Calculated properties

hybrid DFT (HSE06) run on Ni₂PtSi₃ in R3m, neutral Si vacancy (site 1 of 3), vs. pure elements, 24 atoms/cell (remark: doubtful: it includes the strain energy of another functional's geometry) finished: formation energy E_f = 2.40 eV
r2SCAN+D3(BJ) run on S₃TaTeW, two-dimensional structure finished: N(E) within ~0.4 eV of EF = 0.472 states/eV per atom
r2SCAN+SOC run on CaLa₂Ru in C2/m, neutral Ru on the La site (3-fold site), vs. pure elements, 24 atoms/cell finished: formation energy E_f = 2.04 eV
DFT-PBEsol run on AlIn3S4 in Pm finished: bulk modulus = 32 GPa